DFT results

formula  symmetry  functional  density of states at the Fermi energy [per eV per atom]
Y6GeAs5  C2/m  r2SCAN meta-GGA  0.32
Fe5Si  Cmmm  r2SCAN meta-GGA  0.56
W2B3  Imm2  r2SCAN meta-GGA  0.25
AlB2-type ZrB2  -  r2SCAN meta-GGA  0.092
τ-boride Ti3Co20B6  -  r2SCAN meta-GGA  0.58
La2YSi2  P4/mbm  r2SCAN meta-GGA  0.62
Sc3Zn3C  Fd-3m  r2SCAN meta-GGA  0.45
MnPt2Zn8  Immm  r2SCAN meta-GGA  0.27
Sr2Pd3Bi4  I4/mmm  r2SCAN+rVV10  0.40
BaMg3Rh2  P6/mmm  r2SCAN meta-GGA  0.40
Ta5Co  C2/m  r2SCAN meta-GGA  0.68
EuAg2Zn3  P6/mmm  r2SCAN meta-GGA  0.55
V2Fe4GeSi  P4/mmm  r2SCAN meta-GGA  0.35
YMg3Pt12  P4/mmm  r2SCAN meta-GGA  0.90
Ni2RhSe4  Imma  r2SCAN meta-GGA  0.48
BaLa5In4  P4/mmm  r2SCAN meta-GGA  0.62